Zn9Cu2Mg3 in Immm | r²SCAN | ħω_p (intraband, unscreened) 6.90 eV | smallest principal Drude plasma energy ħω_p 6.13 eV | position of the lowest plasmon resonance 12.34 eV | localised surface plasmon Q factor (−ε1/ε2) for 633 nm light 1.4 | total solar absorptance of an opaque surface 19 % | visible light transmission (VLT) through a 10 nm film 20 %
ZnTi3Zr in P-1 | r²SCAN | Curie-Weiss temperature θCW -3.7 K
In2PtCa8 in C2/m | r²SCAN | single-crystal elastic constant C44 19.4 GPa | single-crystal elastic constant C55 12.5 GPa | single-crystal elastic constant C66 21.1 GPa | single-crystal elastic constant C15 -4.7 GPa | single-crystal elastic constant C25 3.1 GPa | single-crystal elastic constant C35 -3.1 GPa
InPtBa4 in P21/m | r²SCAN | ⟨V_Bader⟩(Ba) 35.1 Å^3 | ⟨V_Bader⟩(Pt) 43.6 Å^3 | ⟨V_Bader⟩(In) 62.9 Å^3